DFT results

Ga_Hf point defect close to the interface of amorphous HfO2 on amorphous InGaZn4O7 (1.0 Å into the amorphous HfO2 from interface 1, at a site bonded to 7 O) was studied in HSE06 hybrid DFT (remark: one site in one model; shallow levels aren't counted; includes a wider rearrangement of the stack), where its stable charge state q at E_F = E_V (amorphous InGaZn4O7) equals 1 e and its defect charge state with the Fermi level at the conduction band edge of amorphous InGaZn4O7 equals -1 e. a regular O atom (as a self-trapping site) near the interface of amorphous Al2O3 on amorphous InGaZn4O7 (5.6 Å into the amorphous InGaZn4O7 from interface 1, at a site bonded to 1 In + 2 Zn) was studied in HISS (remark: one site in one model; shallow levels aren't counted), where its stable charge state q at E_F = E_V (amorphous InGaZn4O7) equals 1 e and its defect charge state with the Fermi level at the conduction band edge of amorphous InGaZn4O7 equals 0.00 e.